Calculated properties

At the HSE06 level, WTi2Al3La4Ba2O18 (space group P-3) shows a net magnetic moment μ of 0.00 Bohr magnetons per atom.
According to r2SCAN, ScKCs2F6 (space group Fm-3m) has a net magnetic moment μ of 0.00 Bohr magnetons per atom.
According to r2SCAN+rVV10, Y4As2Se3 (space group Immm) has a net magnetic moment μ of 0.00 Bohr magnetons per atom.
At the r2SCAN level, PtGeO3 (space group Pnma) shows a net magnetic moment μ of 0.00 Bohr magnetons per atom.
At the r2SCAN level, Cr2AlLa2N5 (space group P-1) (remark: the magnetic order is undecided) shows a net magnetic moment μ of 0.18 Bohr magnetons per atom.
At the r2SCAN+rVV10 level, Ti2AuZnSb3 (space group C2) (remark: the magnetic order is undecided) shows a net magnetic moment μ of 0.03 Bohr magnetons per atom.
At the r2SCAN+rVV10 level, WSc2N4 (space group Pnma) shows a net magnetic moment μ of 0.00 Bohr magnetons per atom.
According to r2SCAN+rVV10, HfFe2Se4 (space group P4122) has a net magnetic moment μ of 0.00 Bohr magnetons per atom.